Computed values

DyAl2Si (Cmcm)
functional: the RPA on formation and cohesion (on r2SCAN's orbitals)
formation energy by the RPA: -0.40 eV per atom

Ta3CoB5 (P-62m)
functional: the RPA on formation and cohesion (on r2SCAN's orbitals)
remark: from ferromagnetic hcp Co
formation energy by the RPA: -0.61 eV per atom